chalcopyrite zinc silicon diarsenide, temperature: 600, bands: hse06, carriers: holes, doping: 19 | strained cells' stresses (r2SCAN) | longitudinal elastic stiffness given to AMSET 142 GPa
chalcopyrite-type zinc tin diphosphide | strained cells' stresses (r2SCAN) | longitudinal elastic stiffness given to AMSET 129 GPa
Ag2SnCl6 (R-3) | strained cells' stresses (r2SCAN+rVV10) | longitudinal elastic stiffness given to AMSET 33 GPa
CdBe2Te3 (Cc) | strained cells' stresses (r2SCAN) | longitudinal elastic stiffness given to AMSET 89 GPa
HgZn3Se4 (Pmn21) | strained cells' stresses (r2SCAN+rVV10) | longitudinal elastic stiffness given to AMSET 96 GPa
chalcopyrite copper aluminium ditelluride, temperature: 600, carriers: electrons, doping: 19 | r2SCAN | longitudinal elastic stiffness given to AMSET 92 GPa
BiZnO3 (R3) | strained cells' stresses (r2SCAN) | longitudinal elastic stiffness given to AMSET 176 GPa
SbSiTe3 (R-3), temperature: 300, bands: hse06, carriers: holes, doping: 19 | strained cells' stresses (r2SCAN+rVV10) | longitudinal elastic stiffness given to AMSET 43 GPa
AgCdAlTe3 (Cm) | strained cells' stresses (r2SCAN+rVV10) | longitudinal elastic stiffness given to AMSET 67 GPa
Ag2AlBS4 (I-4) | strained cells' stresses (r2SCAN) | longitudinal elastic stiffness given to AMSET 114 GPa
AlSiS (R-3m) | strained cells' stresses (r2SCAN+rVV10) | longitudinal elastic stiffness given to AMSET 79 GPa
Cd4SiSe6 (Cc) | strained cells' stresses (r2SCAN+rVV10) | longitudinal elastic stiffness given to AMSET 64 GPa
ordered ZnTe0.5S0.5 (I-42d), temperature: 300, bands: hse06, carriers: electrons, doping: 19 | strained cells' stresses (r2SCAN) | longitudinal elastic stiffness given to AMSET 102 GPa
LaIrO3 (Pnma) | strained cells' stresses (r2SCAN) | longitudinal elastic stiffness given to AMSET 275 GPa
ordered GaAs0.875P0.125 (F-43m) | strained cells' stresses (r2SCAN) | longitudinal elastic stiffness given to AMSET 139 GPa
HgTeSe2 (C2/m) | strained cells' stresses (r2SCAN+rVV10) | longitudinal elastic stiffness given to AMSET 58 GPa
Zn3Al2Se6 (R3) | strained cells' stresses (r2SCAN) | longitudinal elastic stiffness given to AMSET 81 GPa
Cs3Bi7Se12 (Cm) | strained cells' stresses (r2SCAN) | longitudinal elastic stiffness given to AMSET 49 GPa
HgAlSbTe (R3m) | strained cells' stresses (r2SCAN+rVV10) | longitudinal elastic stiffness given to AMSET 79 GPa
tripotassium arsenide (K3As) (P63/mmc) | strained cells' stresses (r2SCAN+rVV10) | longitudinal elastic stiffness given to AMSET 26 GPa
In2TeSe4 (I4/m) | strained cells' stresses (r2SCAN+rVV10) | longitudinal elastic stiffness given to AMSET 49 GPa
HgZn2Se3 (Cc) | strained cells' stresses (r2SCAN+rVV10) | longitudinal elastic stiffness given to AMSET 93 GPa
TlGaO2 (Ima2) | strained cells' stresses (r2SCAN) | longitudinal elastic stiffness given to AMSET 100 GPa
Sr2La2O5 (Cmce), temperature: 300, carriers: electrons, doping: 19 | r2SCAN | longitudinal elastic stiffness given to AMSET 172 GPa